{"compound": "cubic Si (elemental silicon)", "space_group": "Fd-3m, cubic", "system": "Si interstitial at the 30° Shockley partial dislocation, Burgers vector 1/6⟨112⟩, line along ⟨110⟩, glide plane (111), core structure: glide set, with its core atoms paired along the line, one defect per 15.4 Å of line", "method": "dielectric-dependent r2SCAN hybrid on r2SCAN geometries", "remark": "the same calculation in r2SCAN missed its lab check", "binding energy to the dislocation (positive = attractive) for a mid-gap Fermi level, charge state 0 at the core and +2 in the bulk [eV]": 1.58}
{"compound": "cubic W (wolfram)", "space_group": "Im-3m, cubic", "system": "substitutional Ag (W site) at the mixed-character 1/2⟨111⟩ dislocation with 71° between line and Burgers vector, dislocation with b = 1/2⟨111⟩ lying along ⟨111⟩ in the (110) slip plane, defect–image distance 8.2 Å along the line", "method": "PBEsol", "remark": "the same calculation in r2SCAN missed its lab check", "segregation energy to the dislocation, sign chosen so that positive means attraction [eV]": 1.07}
{"compound": "cubic Cu (copper)", "space_group": "Fm-3m, cubic", "system": "substitutional Mn on the Cu site at the 1/2⟨110⟩ 60° dislocation, dislocation with b = 1/2⟨110⟩ lying along ⟨110⟩ in the (111) slip plane, defect–image distance 7.6 Å along the line", "method": "PBEsol", "remark": "the same calculation in r2SCAN missed its lab check", "segregation energy to the dislocation, sign chosen so that positive means attraction [eV]": 0.10}
{"compound": "hexagonal GaN (gallium(III) nitride)", "space_group": "P63mc, hexagonal", "system": "Fe_Ga at a c-type screw threading dislocation, pure screw, b = [0001] along its own line, minimum-energy core found, single defect in a cell 10.4 Å long along the line", "method": "HSE06 on r2SCAN geometries", "remark": "the same calculation in r2SCAN missed its lab check in Si", "binding energy to the dislocation (positive = attractive) for a mid-gap Fermi level, charge state +1 at the core and 0 in the bulk [eV]": 1.06, "defect–dislocation binding energy for q = +1, positive for attraction [eV]": 2.72, "defect–dislocation binding energy for q = 0, positive for attraction [eV]": 0.73}
{"compound": "SiC", "space_group": "P63mc", "system": "Si vacancy at the C core of the basal 90° Shockley partial, 4H polytype, Burgers vector 1/3⟨1-100⟩, line along ⟨11-20⟩, glide plane (0001), core structure: glide set, with the double-period reconstruction, one defect per 12.3 Å of line", "method": "r2SCAN", "remark": "this method missed its lab check in Si; a neighbour fills the vacancy at the core or in the bulk", "binding energy to the dislocation (positive = attractive) at a Fermi level 0.48 eV above the VBM [eV]": 2.38, "binding energy to the dislocation (positive = attractive) at a Fermi level 2.4 eV above the VBM [eV]": 2.55}
{"compound": "cubic Rh (metallic rhodium)", "space_group": "Fm-3m, cubic", "system": "substitutional S on the Rh site at the 1/2⟨110⟩ 60° dislocation, dislocation with b = 1/2⟨110⟩ lying along ⟨110⟩ in the (111) slip plane, defect–image distance 8.0 Å along the line", "method": "RPBE on PBEsol geometries", "remark": "the same calculation in r2SCAN missed its lab check in other metals", "segregation energy to the dislocation, sign chosen so that positive means attraction [eV]": 0.74}
{"compound": "hexagonal AlN (aluminium nitride)", "space_group": "P63mc, hexagonal", "system": "Al vacancy at the a-type threading edge dislocation, Burgers vector 1/3⟨11-20⟩, line along [0001], glide plane (1-100), core structure: 4 ring, one defect per 10.0 Å of line", "method": "HSE06 on r2SCAN geometries", "remark": "the same calculation in r2SCAN missed its lab check in Si; may include the metastable core's own relaxation", "binding energy to the dislocation (positive = attractive) at a Fermi level 0.5 eV above the VBM [eV]": 7.55, "binding energy to the dislocation (positive = attractive) at a Fermi level 3.72 eV above the VBM [eV]": 4.07}
{"compound": "cubic GaAs (gallium(III) arsenide)", "space_group": "F-43m, cubic", "system": "Ga-site C at the 30° As-core Shockley partial, Burgers vector 1/6⟨112⟩, line along ⟨110⟩, glide plane (111), core structure: glide set, with its core atoms paired along the line, one defect per 16.0 Å of line", "method": "r2SCAN", "remark": "this method missed its lab check in Si", "binding energy to the dislocation (positive = attractive) for a mid-gap Fermi level, charge state 0 at the core and +1 in the bulk [eV]": 0.55, "defect–dislocation binding energy for q = +1, positive for attraction [eV]": 0.38, "defect–dislocation binding energy for q = 0, positive for attraction [eV]": 0.92, "defect–dislocation binding energy for q = -1, positive for attraction [eV]": 1.37}
{"compound": "cubic Ir (iridium)", "space_group": "Fm-3m, cubic", "system": "substitutional Si on the Ir site at the 1/2⟨110⟩ 60° dislocation, dislocation with b = 1/2⟨110⟩ lying along ⟨110⟩ in the (111) slip plane, defect–image distance 8.1 Å along the line", "method": "r2SCAN on PBEsol geometries", "remark": "this method missed its lab check in other metals", "segregation energy to the dislocation, sign chosen so that positive means attraction [eV]": 0.81}
{"compound": "cubic Mo (molybdenum)", "space_group": "Im-3m, cubic", "system": "Ti solute substituting for Mo at the screw dislocation with Burgers vector 1/2⟨111⟩, 1/2⟨111⟩ dislocation, line along ⟨111⟩, one defect every 8.1 Å along the dislocation", "method": "r2SCAN on PBEsol geometries", "remark": "this method missed its lab check in other metals; only the best place tried, as it's hardly bound or is repelled", "segregation energy to the dislocation, sign chosen so that positive means attraction [eV]": 0.04}
{"compound": "cubic Ta (tantalum metal)", "space_group": "Im-3m, cubic", "system": "Mn_Ta at the 1/2⟨111⟩ edge dislocation, dislocation with b = 1/2⟨111⟩ lying along ⟨112⟩ in the (110) slip plane, defect–image distance 8.0 Å along the line", "method": "RPBE on PBEsol geometries", "remark": "the same calculation in r2SCAN missed its lab check", "segregation energy to the dislocation, sign chosen so that positive means attraction [eV]": 0.65}
{"compound": "cubic Al (aluminium)", "space_group": "Fm-3m, cubic", "system": "Sb_Al at the 1/2⟨110⟩ edge dislocation, dislocation with b = 1/2⟨110⟩ lying along ⟨112⟩ in the (111) slip plane, defect–image distance 9.8 Å along the line", "method": "PBEsol", "remark": "the same calculation in r2SCAN missed its lab check", "segregation energy to the dislocation, sign chosen so that positive means attraction [eV]": 0.53}
{"compound": "cubic Ge (germanium)", "space_group": "Fd-3m, cubic", "system": "Cu interstitial at the 30° Shockley partial dislocation, Burgers vector 1/6⟨112⟩, line along ⟨110⟩, glide plane (111), core structure: glide set, with its core atoms paired along the line, one defect per 16.1 Å of line", "method": "r2SCAN", "remark": "this method missed its lab check in Si", "binding energy to the dislocation (positive = attractive) at a Fermi level 0.09 eV above the VBM [eV]": 0.42, "binding energy to the dislocation (positive = attractive) at a Fermi level 0.23 eV above the VBM [eV]": 0.69}
{"compound": "cubic Nb (niobium metal)", "space_group": "Im-3m, cubic", "system": "hydrogen interstitial at an edge dislocation with Burgers vector b = 1/2⟨111⟩, dislocation with b = 1/2⟨111⟩ lying along ⟨112⟩ in the (110) slip plane, defect–image distance 8.0 Å along the line", "method": "RPBE on PBEsol geometries", "remark": "the same calculation in r2SCAN missed its lab check in other metals", "segregation energy to the dislocation, sign chosen so that positive means attraction [eV]": 0.16}
{"compound": "hexagonal Ru (ruthenium metal)", "space_group": "P63/mmc, hexagonal", "system": "zinc on the ruthenium site at the prism-plane a-type edge dislocation, dislocation with 1/3⟨11-20⟩ Burgers vector on the (1-100) slip plane, line sense along [0001], supercell length 8.5 Å per defect along the line", "method": "RPBE on PBEsol geometries", "remark": "the same calculation in r2SCAN missed its lab check in other metals", "segregation energy to the dislocation, sign chosen so that positive means attraction [eV]": 1.09}